{"compound": "Zn2HgCdTe4", "space_group": "I-4", "method": "GGA-PBEsol", "unit-cell edge length a [angstrom]": 6.297, "c-axis length [angstrom]": 12.49, "calculated density [g/cm3]": 6.398, "average distance from each atom to its closest neighbor [angstrom]": 2.677, "shortest Zn–neighbor distance in the first coordination shell [angstrom]": 2.633, "maximum distance from Zn to its first-shell neighbors [angstrom]": 2.633}